Simulation summary

orthorhombic TlBeMnTe3 (Cmcm, no. 63)
functional: r2SCAN+rVV10
principal EFG component Vzz at the Mn site: 2.50 ×10²¹ V/m²
asymmetry parameter of the electric field gradient at Mn: 0.13
size of the Mn NMR quadrupolar coupling CQ: 19.9 MHz
highest-frequency Mn NQR line: 5.96 MHz

LaCoAs2 (Cmmm)
functional: DFT (r2SCAN)
principal EFG component Vzz at the Co site: -3.21 ×10²¹ V/m²
asymmetry parameter of the electric field gradient at Co: 0.00
size of the Co NMR quadrupolar coupling CQ: 32.6 MHz
highest-frequency Co NQR line: 6.99 MHz

Fr2LiPuBr6 (Fm-3m)
functional: r2SCAN+U
principal EFG component Vzz at the Fr site: -0.044 ×10²¹ V/m²
asymmetry parameter of the electric field gradient at Fr: 0.00
principal EFG component Vzz at the Li site: -0.015 ×10²¹ V/m²
asymmetry parameter of the electric field gradient at Li: 0.00
size of the Li NMR quadrupolar coupling CQ: 0.014 MHz
highest-frequency Li NQR line: 0.007 MHz

monoclinic Sr2In3Bi2 (C2/m, no. 12)
functional: r2SCAN+rVV10
principal EFG component Vzz at the Sr site: -2.11 ×10²¹ V/m²
asymmetry parameter of the electric field gradient at Sr: 0.63
size of the Sr NMR quadrupolar coupling CQ: 15.6 MHz
highest-frequency Sr NQR line: 2.51 MHz
principal EFG component Vzz at the Bi site: 34.5 ×10²¹ V/m²
asymmetry parameter of the electric field gradient at Bi: 0.82

monoclinic CaSb3 (C2/m, no. 12)
functional: r2SCAN+rVV10
principal EFG component Vzz at the Ca site: 1.59 ×10²¹ V/m²
asymmetry parameter of the electric field gradient at Ca: 0.56
size of the Ca NMR quadrupolar coupling CQ: 1.56 MHz
highest-frequency Ca NQR line: 0.324 MHz

La2Ni2Zn3Al (Cm)
functional: DFT (r2SCAN)
principal EFG component Vzz at the Al site: 1.75 ×10²¹ V/m²
asymmetry parameter of the electric field gradient at Al: 0.09
size of the Al NMR quadrupolar coupling CQ: 6.19 MHz
highest-frequency Al NQR line: 1.85 MHz

Cs2TeF6 (P63mc)
functional: DFT (r2SCAN)
principal EFG component Vzz at the Te site: -22.2 ×10²¹ V/m²
asymmetry parameter of the electric field gradient at Te: 0.00

monoclinic Sr2GdSbO6 (P21/c, no. 14)
functional: DFT (r2SCAN)
principal EFG component Vzz at the Sr site: -4.80 ×10²¹ V/m²
asymmetry parameter of the electric field gradient at Sr: 0.31
size of the Sr NMR quadrupolar coupling CQ: 35.4 MHz
highest-frequency Sr NQR line: 5.86 MHz
principal EFG component Vzz at the Gd site: 2.68 ×10²¹ V/m²
asymmetry parameter of the electric field gradient at Gd: 0.11

triclinic NH4Sb(PO4)F·H2O (P-1, no. 2)
functional: r2SCAN+rVV10
principal EFG component Vzz at the N site: 0.40 ×10²¹ V/m²
asymmetry parameter of the electric field gradient at N: 0.73
size of the N NMR quadrupolar coupling CQ: 0.197 MHz
highest-frequency N NQR line: 0.183 MHz
principal EFG component Vzz at the Sb site: -29.0 ×10²¹ V/m²
asymmetry parameter of the electric field gradient at Sb: 0.00

monoclinic Ca2SnGeSe4 (P2/m, no. 10)
functional: r2SCAN+rVV10
principal EFG component Vzz at the Sn site: 0.67 ×10²¹ V/m²
asymmetry parameter of the electric field gradient at Sn: 0.02
principal EFG component Vzz at the Ge site: 0.72 ×10²¹ V/m²
asymmetry parameter of the electric field gradient at Ge: 0.24
size of the Ge NMR quadrupolar coupling CQ: 3.43 MHz
highest-frequency Ge NQR line: 0.569 MHz

monoclinic C15H8BrCl2FO (Pc, no. 7)
functional: r2SCAN+rVV10
principal EFG component Vzz at the O site: -18.1 ×10²¹ V/m²
asymmetry parameter of the electric field gradient at O: 0.30
size of the O NMR quadrupolar coupling CQ: 11.2 MHz
highest-frequency O NQR line: 3.30 MHz
principal EFG component Vzz at the Br site: 77.4 ×10²¹ V/m²
asymmetry parameter of the electric field gradient at Br: 0.17

monoclinic USb2O6 (C2/m, no. 12)
functional: r2SCAN+rVV10
principal EFG component Vzz at the U site: -82.8 ×10²¹ V/m²
asymmetry parameter of the electric field gradient at U: 0.61
principal EFG component Vzz at the Sb site: -40.9 ×10²¹ V/m²
asymmetry parameter of the electric field gradient at Sb: 0.22
size of the Sb NMR quadrupolar coupling CQ: 537 MHz
highest-frequency Sb NQR line: 159 MHz

tetragonal Ir3Si (I4/mcm, no. 140)
functional: DFT (r2SCAN)
principal EFG component Vzz at the Si site: -2.42 ×10²¹ V/m²
asymmetry parameter of the electric field gradient at Si: 0.00

orthorhombic SrIrAl (Pbcm, no. 57)
functional: DFT (r2SCAN)
principal EFG component Vzz at the Sr site: -7.86 ×10²¹ V/m²
asymmetry parameter of the electric field gradient at Sr: 0.50
size of the Sr NMR quadrupolar coupling CQ: 57.9 MHz
highest-frequency Sr NQR line: 9.46 MHz
principal EFG component Vzz at the Al site: -2.75 ×10²¹ V/m²
asymmetry parameter of the electric field gradient at Al: 0.69

cubic EuTl3 (Pm-3m, no. 221)
functional: DFT (r2SCAN)
principal EFG component Vzz at the Eu site: 0.00 ×10²¹ V/m²
principal EFG component Vzz at the Tl site: 20.5 ×10²¹ V/m²
asymmetry parameter of the electric field gradient at Tl: 0.00

hexagonal Ag2SnV3S6 (P-62m, no. 189)
functional: DFT (r2SCAN)
principal EFG component Vzz at the Ag site: -6.74 ×10²¹ V/m²
asymmetry parameter of the electric field gradient at Ag: 0.03
principal EFG component Vzz at the Sn site: 10.5 ×10²¹ V/m²
asymmetry parameter of the electric field gradient at Sn: 0.06
principal EFG component Vzz at the V site: -3.87 ×10²¹ V/m²
asymmetry parameter of the electric field gradient at V: 0.16

C9H7BrN2O (P21/c)
functional: r2SCAN+rVV10
principal EFG component Vzz at the O site: -13.9 ×10²¹ V/m²
asymmetry parameter of the electric field gradient at O: 0.35
size of the O NMR quadrupolar coupling CQ: 8.62 MHz
highest-frequency O NQR line: 2.53 MHz
principal EFG component Vzz at the Br site: 74.1 ×10²¹ V/m²
asymmetry parameter of the electric field gradient at Br: 0.09

orthorhombic Rb2KTiBr6 (Pmmn, no. 59)
functional: r2SCAN+U+rVV10
principal EFG component Vzz at the Rb site: 1.57 ×10²¹ V/m²
asymmetry parameter of the electric field gradient at Rb: 0.25
size of the Rb NMR quadrupolar coupling CQ: 5.06 MHz
highest-frequency Rb NQR line: 2.55 MHz
principal EFG component Vzz at the K site: 0.71 ×10²¹ V/m²
asymmetry parameter of the electric field gradient at K: 0.58

tetragonal LaMg2PtSn (I4mm, no. 107)
functional: DFT (r2SCAN)
principal EFG component Vzz at the La site: 12.2 ×10²¹ V/m²
asymmetry parameter of the electric field gradient at La: 0.00
size of the La NMR quadrupolar coupling CQ: 60.6 MHz
highest-frequency La NQR line: 13.0 MHz
principal EFG component Vzz at the Mg site: 0.92 ×10²¹ V/m²
asymmetry parameter of the electric field gradient at Mg: 0.61

orthorhombic CsZnPdF5 (Imma, no. 74)
functional: DFT (r2SCAN)
principal EFG component Vzz at the Cs site: 8.55 ×10²¹ V/m²
asymmetry parameter of the electric field gradient at Cs: 0.42
size of the Cs NMR quadrupolar coupling CQ: 0.709 MHz
highest-frequency Cs NQR line: 0.149 MHz
principal EFG component Vzz at the Zn site: -1.85 ×10²¹ V/m²
asymmetry parameter of the electric field gradient at Zn: 0.34

Sr2AuIn7 (P-4m2)
functional: DFT (r2SCAN)
principal EFG component Vzz at the Sr site: 1.47 ×10²¹ V/m²
asymmetry parameter of the electric field gradient at Sr: 0.89
size of the Sr NMR quadrupolar coupling CQ: 10.8 MHz
highest-frequency Sr NQR line: 1.68 MHz

orthorhombic UTaN2 (Pnma, no. 62)
functional: DFT (r2SCAN)
principal EFG component Vzz at the Ta site: 7.84 ×10²¹ V/m²
asymmetry parameter of the electric field gradient at Ta: 0.33
size of the Ta NMR quadrupolar coupling CQ: 601 MHz
highest-frequency Ta NQR line: 127 MHz

orthorhombic strontium tantalum oxynitride (SrTaO2N) (C2221, no. 20)
functional: DFT (r2SCAN)
principal EFG component Vzz at the Sr site: 3.25 ×10²¹ V/m²
asymmetry parameter of the electric field gradient at Sr: 0.37
size of the Sr NMR quadrupolar coupling CQ: 24.0 MHz
highest-frequency Sr NQR line: 3.95 MHz
principal EFG component Vzz at the Ta site: 13.8 ×10²¹ V/m²
asymmetry parameter of the electric field gradient at Ta: 0.38

monoclinic Na2CaCeSe4 (P2/m, no. 10)
functional: r2SCAN+rVV10
principal EFG component Vzz at the Ca site: 0.67 ×10²¹ V/m²
asymmetry parameter of the electric field gradient at Ca: 0.11
size of the Ca NMR quadrupolar coupling CQ: 0.656 MHz
highest-frequency Ca NQR line: 0.140 MHz
principal EFG component Vzz at the Ce site: -6.80 ×10²¹ V/m²
asymmetry parameter of the electric field gradient at Ce: 0.91